Computed values

| Formula | Case | Method | Remark | Highest stable charge q [e] |
|---|---|---|---|---|
| periclase (magnesium oxide) | Auᵢ | DD-RSH-CAM | a further charge may be stable; a lower state may be missing; this method missed its lab check | 3 |